DFT results

tetragonal Ti2Nb2CN3 (P4/mmm, No. 123), neutral nitrogen-on-carbon antisite, calculated in a cell of 32 atoms by HSE06 → density of states within about 0.4 eV of the Fermi level 0.362 states/eV per atom
rhombohedral Pb2ZrNbO6 (R3m, No. 160), gold replacing lead (site 1 of 2), site fraction 1/8 by PBEsol → density of states within about 0.4 eV of the Fermi level 0.258 states/eV per atom
tetragonal Hf2TiRu (P4/mmm, No. 123) by SCAN → density of states within about 0.4 eV of the Fermi level 1.075 states/eV per atom
cubic RhZn7 (Fm-3m, No. 225), neutral rhodium-on-zinc antisite (next to 12 Zn), calculated in a cell of 32 atoms by LDA → density of states within about 0.4 eV of the Fermi level 0.372 states/eV per atom
monoclinic Zr13Re2Te12 (Cm, No. 8), well-separated dopants by LDA → density of states within about 0.4 eV of the Fermi level 0.613 states/eV per atom
tetragonal V2W (I4/mmm, No. 139), chromium replacing vanadium, site fraction 1/18 by r²SCAN → density of states within about 0.4 eV of the Fermi level 1.132 states/eV per atom
triclinic AgCu3In (P-1, No. 2), neutral copper-on-indium antisite, calculated in a cell of 30 atoms by r²SCAN → density of states within about 0.4 eV of the Fermi level 0.297 states/eV per atom
triclinic Pt8PdCu2 (P-1, No. 2), neutral boron interstitial defect, calculated in a cell of 33 atoms by r²SCAN → density of states within about 0.4 eV of the Fermi level 0.997 states/eV per atom